Calculated properties

Calculations on decohesion between adjacent (10-10) planes in SiC in P6$_3$mc (6H polytype, a cut that shares one atomic plane's atoms between the two sides, with Si and C outermost on both sides) with r2SCAN meta-GGA (remark: this cut was chosen for its relaxed work, and a flat one may break fewer bonds) yield a traction (at a rigid opening of 1.05 Å) of 46.0 GPa, a traction (at a rigid opening of 1.4 Å) of 29.6 GPa, a traction (at a rigid opening of 1.9 Å) of 11.5 GPa, a traction (at a rigid opening of 2.6 Å) of 2.14 GPa and a traction (at a rigid opening of 3.6 Å) of 0.37 GPa.